We ran transition-state theory on optB88-vdW//r2SCAN+rVV10 (no better than guessing on published processes) on the initial uptake of (1-ethyl-1,4-cyclohexadiene)(ethylbenzene)ruthenium after the inhibitor 3-hexyne (100 Pa; a full layer wherever it stays) on bare Ru(0001) versus methylated amorphous SiO₂ (a model of SiOCH), with 2.8 Si-CH₃ and 1.4 OH per nm² (precursor at 10 Pa) (remark: r2SCAN+rVV10 missed its lab check on sticking probabilities; first steps on ideal surfaces, not a film's selectivity; one patch of a glass that a learned potential made; the limits are for a further step that takes 1 s or no time; the slab may have a lower form; this approach missed its lab check on selectivity; uptake on Ru(0001) is rough; uptake on SiOCH may be too low) and found that its lower limit of the common logarithm of the Ru(0001)-to-SiOCH uptake-rate ratio at 150 °C is -80.0, its lower limit of the common logarithm of the Ru(0001)-to-SiOCH uptake-rate ratio at 250 °C is -64.3, its lower limit of the common logarithm of the Ru(0001)-to-SiOCH uptake-rate ratio at 350 °C is -53.6, its upper bound for the uptake rate on Ru(0001) relative to that on SiOCH, as log10, at 150 °C is -78.0, its upper bound for the uptake rate on Ru(0001) relative to that on SiOCH, as log10, at 250 °C is -60.1 and its upper bound for the uptake rate on Ru(0001) relative to that on SiOCH, as log10, at 350 °C is -48.8.